Calculated properties

Q: What does r²SCAN give for vacancy-mediated Fe diffusion in Al₂Cu (No. 140) (on the Al sublattice, in a pair with one Al vacancy)?
A: The Q_Bader(Fe), lowest-energy state is -0.14 e, the local magnetic moment on Fe in the most stable configuration is 2.85 μ_B, the relaxation volume in the lowest-energy state is -7.4 Å^3, the shortest Fe-Al distance in the lowest-energy state is 2.56 angstrom and the shortest Fe-Cu distance in the lowest-energy state is 2.62 angstrom.

Q: What does r²SCAN give for Fe_Zn at the (112̄0) prismatic stacking fault in OZn (No. 186) (displacement vector 1/2[11̄01], charge state +1)?
A: The Bader charge on Fe at the site closest to the fault plane is 1.73 e, the nearest-neighbour distance of Fe at the site closest to the fault plane is 1.887 angstrom, the QTAIM charge of Fe at a site remote from the fault is 1.74 e and the nearest-neighbor distance of Fe far from the fault is 1.9 angstrom.

Q: What does r²SCAN give for Fe on Mo's site at the stacking fault on (110) in MoSi2 (I4/mmm) (with a shift of 1/4[1-11])?
A: The Bader charge on Fe at the site closest to the fault plane is 0.04 e, the nearest-neighbour distance of Fe at the site closest to the fault plane is 2.522 angstrom, the QTAIM charge of Fe at a site remote from the fault is 0.09 e, the nearest-neighbor distance of Fe far from the fault is 2.562 angstrom and the V_rel (far from the fault) is -3.5 Å^3.

Q: What does r²SCAN give for iron on a gallium site at an I1-type (0001) stacking fault in GaN (No. 186) (in the q = 0 charge state)?
A: The Bader charge on Fe at the site closest to the fault plane is 1.54 e, the nearest-neighbour distance of Fe at the site closest to the fault plane is 1.965 angstrom, the QTAIM charge of Fe at a site remote from the fault is 1.54 e, the nearest-neighbor distance of Fe far from the fault is 1.966 angstrom and the V_rel (far from the fault) is 0.9 Å^3.

Task: estimate the r²SCAN+rVV10 result for Fe single atom + V_S(top) in free-standing 1T-SnS₂ monolayer (adatom arriving from the upper side, at its relaxed position).
Answer: Bader charge of Fe 0.62 e, local magnetic moment on the Fe atom from Hirshfeld partitioning 2.59 μ_B, total magnetization 2 μ_B, distance of closest approach between Fe and S atoms 2.21 angstrom and distance of closest approach between Fe and Sn atoms 2.52 angstrom

Task: estimate the r²SCAN result for Sc-site Fe (Fe_{Sc}) in Al₃Sc (No. 221).
Answer: Bader charge on Fe -0.33 e, local magnetic moment on Fe 2.71 μ_B, V_rel -8.8 Å^3 and shortest iron-aluminum distance 2.81 angstrom

Task: estimate the r²SCAN+rVV10 result for single Fe atom on Se-deficient freestanding monolayer 1H-WSe₂, two neighbouring Se atoms removed from the top surface (as adsorbed, bottom-side approach).
Answer: Bader charge of Fe 0.66 e, local magnetic moment on the Fe atom from Hirshfeld partitioning 2.85 μ_B, total magnetization 2 μ_B, distance of closest approach between Fe and Se atoms 2.29 angstrom and distance of closest approach between Fe and W atoms 2.55 angstrom

Task: estimate the r²SCAN result for iron on a gallium site at a coherent twin boundary (CTB) on (111) in GaSb (No. 216) (rotational twin, defect charge q = 0).
Answer: Bader charge on Fe at the site closest to the fault plane 0.55 e, nearest-neighbour distance of Fe at the site closest to the fault plane 2.622 angstrom, QTAIM charge of Fe at a site remote from the fault 0.55 e, nearest-neighbor distance of Fe far from the fault 2.619 angstrom and V_rel (far from the fault) -1.8 Å^3